Computed values

HSE06 + spin-orbit coupling predicts that electrons in BaSrTiSe4 [P21/m] has a maximum S²σ/τ at 300 K of 5.6 ×10¹⁰ W/(m K² s), a maximum S²σ/τ at 600 K of 13 ×10¹⁰ W/(m K² s) and a maximum S²σ/τ at 900 K of 17 ×10¹⁰ W/(m K² s).
r2SCAN + spin-orbit coupling gives conduction electrons in tetragonal Cu2GaInTe4 [I-42m] (remark: The undoped crystal's own electrons and holes change the coefficient by 10 μV/K or more up to 10¹⁸ per cm³ at 300 K, up to 10¹⁹ at 600 K and up to 10¹⁹ at 900 K, and the second set's often at heavier doping and lower temperature too. Those values hang on the gap, and on giving electrons and holes the same relaxation time. r2SCAN usually makes a gap too narrow. HSE06 gives these bands a gap of 0.62 eV) a maximum S²σ/τ at 300 K of 3.9 ×10¹⁰ W/(m K² s), a maximum S²σ/τ at 600 K of 11 ×10¹⁰ W/(m K² s) and a maximum S²σ/τ at 900 K of 23 ×10¹⁰ W/(m K² s).
HSE06 + spin-orbit coupling gives holes in AuInO2 [R-3m] a maximum S²σ/τ at 300 K of 50 ×10¹⁰ W/(m K² s), a maximum S²σ/τ at 600 K of 110 ×10¹⁰ W/(m K² s) and a maximum S²σ/τ at 900 K of 140 ×10¹⁰ W/(m K² s).
HSE06 + spin-orbit coupling gives conduction electrons in tetragonal AlBCu2S4 [I-4] a maximum S²σ/τ at 300 K of 9.1 ×10¹⁰ W/(m K² s), a maximum S²σ/τ at 600 K of 26 ×10¹⁰ W/(m K² s) and a maximum S²σ/τ at 900 K of 47 ×10¹⁰ W/(m K² s).
r2SCAN + spin-orbit coupling predicts that holes in orthorhombic HgO has a maximum S²σ/τ at 300 K of 25 ×10¹⁰ W/(m K² s), a maximum S²σ/τ at 600 K of 60 ×10¹⁰ W/(m K² s) and a maximum S²σ/τ at 900 K of 85 ×10¹⁰ W/(m K² s).
r2SCAN + spin-orbit coupling predicts that conduction electrons in orthorhombic InNOZn [Pmc2_1] (remark: The undoped crystal's own electrons and holes change the coefficient by 10 μV/K or more up to 10¹⁸ per cm³ at 600 K and up to 10¹⁹ at 900 K, and the second set's often at heavier doping and lower temperature too. Those values hang on the gap, and on giving electrons and holes the same relaxation time. r2SCAN usually makes a gap too narrow. HSE06 gives these bands a gap of 1.10 eV) has a maximum S²σ/τ at 300 K of 0.89 ×10¹⁰ W/(m K² s), a maximum S²σ/τ at 600 K of 2.6 ×10¹⁰ W/(m K² s) and a maximum S²σ/τ at 900 K of 5.1 ×10¹⁰ W/(m K² s).
r2SCAN + spin-orbit coupling predicts that holes in cubic ordered GaSb0.75As0.25 [P-43m] (remark: The undoped crystal's own electrons and holes change the coefficient by 10 μV/K or more up to 10¹⁹ per cm³ at 300 K, up to 10¹⁹ at 600 K and up to 10²⁰ at 900 K, and the second set's often at heavier doping and lower temperature too. Those values, of which some even have their sign reversed, hang on the overlap, and on giving electrons and holes the same relaxation time. r2SCAN can close a real gap. HSE06 gives these bands a gap of 0.27 eV) has a maximum S²σ/τ at 300 K of 4.2 ×10¹⁰ W/(m K² s), a maximum S²σ/τ at 600 K of 16 ×10¹⁰ W/(m K² s) and a maximum S²σ/τ at 900 K of 36 ×10¹⁰ W/(m K² s).
r2SCAN + spin-orbit coupling predicts that conduction electrons in tetragonal ClPrTe [P4/nmm] (remark: The undoped crystal's own electrons and holes change the coefficient by 10 μV/K or more up to 10¹⁸ per cm³ at 600 K and up to 10¹⁹ at 900 K, and the second set's often at heavier doping and lower temperature too. Those values hang on the gap, and on giving electrons and holes the same relaxation time. r2SCAN usually makes a gap too narrow. In the DFT code and without spin-orbit coupling, HSE06 gives these bands a gap of 1.01 eV) has a maximum S²σ/τ at 300 K of 3.0 ×10¹⁰ W/(m K² s), a maximum S²σ/τ at 600 K of 8.2 ×10¹⁰ W/(m K² s) and a maximum S²σ/τ at 900 K of 15 ×10¹⁰ W/(m K² s).
HSE06 + spin-orbit coupling predicts that holes in orthorhombic BCoMo [Pnma] has a maximum S²σ/τ at 300 K of 2.0 ×10¹⁰ W/(m K² s), a maximum S²σ/τ at 600 K of 4.0 ×10¹⁰ W/(m K² s) and a maximum S²σ/τ at 900 K of 5.0 ×10¹⁰ W/(m K² s).
HSE06 + spin-orbit coupling gives conduction electrons in monoclinic ordered Sr1.25Ca0.75Si [Pm] a (S²σ/τ)_max at T = 300 K subject to abs(S) ≥ 100 μV/K of 3.0 ×10¹⁰ W/(m K² s), a (S²σ/τ)_max at T = 600 K subject to abs(S) ≥ 100 μV/K of 9.5 ×10¹⁰ W/(m K² s) and a (S²σ/τ)_max at T = 900 K subject to abs(S) ≥ 100 μV/K of 30 ×10¹⁰ W/(m K² s).
r2SCAN + spin-orbit coupling gives conduction electrons in orthorhombic Br2Li5N [Immm] a (S²σ/τ)_max at T = 300 K subject to abs(S) ≥ 100 μV/K of 2.5 ×10¹⁰ W/(m K² s), a (S²σ/τ)_max at T = 600 K subject to abs(S) ≥ 100 μV/K of 7.0 ×10¹⁰ W/(m K² s) and a (S²σ/τ)_max at T = 900 K subject to abs(S) ≥ 100 μV/K of 20 ×10¹⁰ W/(m K² s).
HSE06 predicts that conduction electrons in tetragonal Al2O7Sm2Sr [I4/mmm] has a maximum S²σ/τ at 300 K of 3.1 ×10¹⁰ W/(m K² s), a maximum S²σ/τ at 600 K of 8.0 ×10¹⁰ W/(m K² s) and a maximum S²σ/τ at 900 K of 13 ×10¹⁰ W/(m K² s).
HSE06 + spin-orbit coupling predicts that holes in monoclinic NTe3Y3 [P2_1/c] has a maximum S²σ/τ at 300 K of 2.6 ×10¹⁰ W/(m K² s), a maximum S²σ/τ at 600 K of 6.9 ×10¹⁰ W/(m K² s) and a maximum S²σ/τ at 900 K of 12 ×10¹⁰ W/(m K² s).
HSE06 + spin-orbit coupling gives conduction electrons in monoclinic AlAsGa2Te3 [Cm] a (S²σ/τ)_max at T = 300 K subject to abs(S) ≥ 100 μV/K of 9.7 ×10¹⁰ W/(m K² s).
HSE06 + spin-orbit coupling predicts that conduction electrons in rhombohedral CuO3Ta [R-3] has a maximum S²σ/τ at 300 K of 34 ×10¹⁰ W/(m K² s), a maximum S²σ/τ at 600 K of 43 ×10¹⁰ W/(m K² s) and a maximum S²σ/τ at 900 K of 43 ×10¹⁰ W/(m K² s).
r2SCAN + spin-orbit coupling predicts that conduction electrons in monoclinic MoO3 [Pc] has a maximum S²σ/τ at 300 K of 17 ×10¹⁰ W/(m K² s), a maximum S²σ/τ at 600 K of 37 ×10¹⁰ W/(m K² s) and a maximum S²σ/τ at 900 K of 48 ×10¹⁰ W/(m K² s).
HSE06 + spin-orbit coupling gives conduction electrons in triclinic ordered Ga1.75Al0.25O3 [P-1] a maximum S²σ/τ at 300 K of 2.2 ×10¹⁰ W/(m K² s), a maximum S²σ/τ at 600 K of 6.2 ×10¹⁰ W/(m K² s) and a maximum S²σ/τ at 900 K of 11 ×10¹⁰ W/(m K² s).
r2SCAN + spin-orbit coupling gives holes in rhombohedral ordered SrSe0.5S0.5 [R-3m] a (S²σ/τ)_max at T = 600 K subject to abs(S) ≥ 100 μV/K of 19 ×10¹⁰ W/(m K² s).
r2SCAN + spin-orbit coupling predicts that electrons in K2ScSi4O10F [I4/m] has a maximum S²σ/τ at 300 K of 3.0 ×10¹⁰ W/(m K² s), a maximum S²σ/τ at 600 K of 8.3 ×10¹⁰ W/(m K² s) and a maximum S²σ/τ at 900 K of 14 ×10¹⁰ W/(m K² s).
HSE06 + spin-orbit coupling predicts that conduction electrons in GaSb has a maximum S²σ/τ at 300 K of 13 ×10¹⁰ W/(m K² s), a maximum S²σ/τ at 600 K of 48 ×10¹⁰ W/(m K² s) and a maximum S²σ/τ at 900 K of 100 ×10¹⁰ W/(m K² s).
r2SCAN + spin-orbit coupling predicts that holes in KCu3Se2 [C2/m] (remark: The undoped crystal's own electrons and holes change the coefficient by 10 μV/K or more up to 10¹⁹ per cm³ at 600 K and up to 10²⁰ at 900 K, and the second set's often at heavier doping and lower temperature too. Those values, of which some even have their sign reversed, hang on the gap, and on giving electrons and holes the same relaxation time. r2SCAN usually makes a gap too narrow. HSE06 gives these bands a gap of 1.02 eV) has a maximum S²σ/τ at 300 K of 13 ×10¹⁰ W/(m K² s), a maximum S²σ/τ at 600 K of 32 ×10¹⁰ W/(m K² s) and a maximum S²σ/τ at 900 K of 50 ×10¹⁰ W/(m K² s).
HSE06 + spin-orbit coupling predicts that conduction electrons in monoclinic O6PdV2 [C2/c] has a maximum S²σ/τ at 300 K of 4.7 ×10¹⁰ W/(m K² s), a maximum S²σ/τ at 600 K of 9.6 ×10¹⁰ W/(m K² s) and a maximum S²σ/τ at 900 K of 12 ×10¹⁰ W/(m K² s).
HSE06 + spin-orbit coupling predicts that conduction electrons in cubic PbSn3Te4 [Pm-3m] has a maximum S²σ/τ at 300 K of 13 ×10¹⁰ W/(m K² s), a maximum S²σ/τ at 600 K of 53 ×10¹⁰ W/(m K² s) and a maximum S²σ/τ at 900 K of 110 ×10¹⁰ W/(m K² s).
HSE06 + spin-orbit coupling gives holes in palmierite-type Ba3Nb2O8 [R-3m] a maximum S²σ/τ at 300 K of 28 ×10¹⁰ W/(m K² s), a maximum S²σ/τ at 600 K of 29 ×10¹⁰ W/(m K² s) and a maximum S²σ/τ at 900 K of 26 ×10¹⁰ W/(m K² s).
HSE06 + spin-orbit coupling predicts that holes in tetragonal ordered Ge0.25Si0.75 [P-4m2] has a (S²σ/τ)_max at T = 300 K subject to abs(S) ≥ 100 μV/K of 12 ×10¹⁰ W/(m K² s).
HSE06 + spin-orbit coupling predicts that holes in NaCdVO4 [Cmcm] has a maximum S²σ/τ at 300 K of 10 ×10¹⁰ W/(m K² s), a maximum S²σ/τ at 600 K of 27 ×10¹⁰ W/(m K² s) and a maximum S²σ/τ at 900 K of 37 ×10¹⁰ W/(m K² s).
r2SCAN + spin-orbit coupling gives holes in tetragonal In2SSn [I-42d] (remark: The undoped crystal's own electrons and holes change the coefficient by 10 μV/K or more up to 10¹⁹ per cm³ at 300 K, up to 10²⁰ at 600 K and up to 10²⁰ at 900 K, and the second set's often at heavier doping and lower temperature too. Those values, of which some even have their sign reversed, hang on the gap, and on giving electrons and holes the same relaxation time. r2SCAN can close a real gap. HSE06 gives these bands a gap of 0.25 eV) a (S²σ/τ)_max at T = 300 K subject to abs(S) ≥ 100 μV/K of 11 ×10¹⁰ W/(m K² s).
HSE06 + spin-orbit coupling gives conduction electrons in antifluorite Cl6K2Pt a maximum S²σ/τ at 300 K of 9.5 ×10¹⁰ W/(m K² s), a maximum S²σ/τ at 600 K of 24 ×10¹⁰ W/(m K² s) and a maximum S²σ/τ at 900 K of 36 ×10¹⁰ W/(m K² s).
HSE06 + spin-orbit coupling gives holes in monoclinic As2LaP3 [P2_1/m] a maximum S²σ/τ at 300 K of 8.9 ×10¹⁰ W/(m K² s), a maximum S²σ/τ at 600 K of 20 ×10¹⁰ W/(m K² s) and a maximum S²σ/τ at 900 K of 29 ×10¹⁰ W/(m K² s).
r2SCAN + spin-orbit coupling gives holes in Ba2SrIn2As4 [C2/m] (remark: The undoped crystal's own electrons and holes change the coefficient by 10 μV/K or more up to 10¹⁸ per cm³ at 600 K and up to 10¹⁹ at 900 K, and the second set's often at heavier doping and lower temperature too. Those values, of which some even have their sign reversed, hang on the gap, and on giving electrons and holes the same relaxation time. r2SCAN usually makes a gap too narrow. HSE06 gives these bands a gap of 0.73 eV) a (S²σ/τ)_max at T = 300 K subject to abs(S) ≥ 100 μV/K of 6.9 ×10¹⁰ W/(m K² s).
r2SCAN + spin-orbit coupling gives holes in rhombohedral O9Sr3W2 [R-3c] a maximum S²σ/τ at 300 K of 7.1 ×10¹⁰ W/(m K² s), a maximum S²σ/τ at 600 K of 11 ×10¹⁰ W/(m K² s) and a maximum S²σ/τ at 900 K of 11 ×10¹⁰ W/(m K² s).
HSE06 + spin-orbit coupling predicts that electrons in (NH4)2NaInF6 [Fm-3m] has a maximum S²σ/τ at 300 K of 3.1 ×10¹⁰ W/(m K² s), a maximum S²σ/τ at 600 K of 8.6 ×10¹⁰ W/(m K² s) and a maximum S²σ/τ at 900 K of 15 ×10¹⁰ W/(m K² s).